Compound & Symmetry & Case & Method & Remark & Result \\
\hline
CuInₓSc₁₋ₓO₂ (x = 0.233) & R3̄m & substitutionally disordered alloy & r2SCAN & - & formation energy per atom -2.29 eV/atom \\
baddeleyite-type HfO₂ & - & defect pair of an Y-on-Hf substitution and a Sr-on-Hf substitution (YHf–SrHf) & PBE0 & the host may rearrange around Sr_Hf–Y_Hf(0); the host may rearrange around Sr_Hf(+1) & E_bind for Sr_Hf (q = +1) + Y_Hf (q = -1) → (Sr_Hf-Y_Hf) (q = 0) (positive if bound) 0.52 eV \\
Y₃GaS₆ & Cmc2₁ & Ga-on-S antisite (GaS), site 4a: 0 0.46 0.77 & HSE06 & further charges may be stable & ε(+3/+2) − Ev 1.44 eV; Ec − ε(+3/+2) 1.66 eV; ε(+2/+1) − Ev 1.56 eV; Ec − ε(+2/+1) 1.54 eV; ε(+1/0) − Ev 2.14 eV; Ec − ε(+1/0) 0.95 eV \\
LaY7O12 & I212121 & - & r2SCAN & - & formation energy per atom -3.83 eV/atom \\
Cu₂TiSe₃ & C2/m & vacancy on the Ti sublattice (VTi), defect formation energy minimized over growth conditions & r2SCAN with HSE06 band edges & further charges may be stable & energy of defect formation with the Fermi level at the gap centre 1.54 eV \\
(010)-oriented NaAl₅Ti₂O₁₂ surface & Pbam & half a layer of NaAl termination above O & r2SCAN & - & height of occupied surface states above the valence-band maximum (VBM) 0.26 eV; average surface stress (fxx + fyy)/2 (positive in tension) -2.5 N/m \\
CaGa₂O₄ & P2₁/c & Cr-on-Ga substitution (CrGa) & HSE06 & - & ε(+3/+2) − Ev 0.52 eV; Ec − ε(+3/+2) 4.37 eV; ε(+2/+1) − Ev 1.05 eV; Ec − ε(+2/+1) 3.83 eV; ε(+1/0) − Ev 3.21 eV; Ec − ε(+1/0) 1.67 eV \\
Mg3V2O8 & R-3m & Si on V's site & HSE06 & - & ε(0/−1) − Ev 1.07 eV; Ec − ε(0/−1) 3.91 eV \\